Calculated properties

HSE06 predicts that a substitutional Se impurity in diamond (C) (net charge +2 e) (remark: from a small supercell, whose images affect the defect strongly) has a Se–C interatomic distance (4 closest C neighbours) of 1.76 angstrom and a Se–C stretching force constant for the 4 nearest C neighbors of 26.4 eV/Å².